Computed values

When MgCu2-type CaAl₂ is calculated with rSCAN, the DOS within ~0.2 eV of E_F is 0.434 states/eV per atom.

We ran vdW-DF on Ir₄Cd (No. 166) (biaxially strained by -1.5% in the (0001) plane) and found that its DOS within ~0.2 eV of E_F is 0.975 states/eV per atom, its strain energy is 11.12 meV per atom and its average in-plane stress (tensile positive) is -8.055 GPa.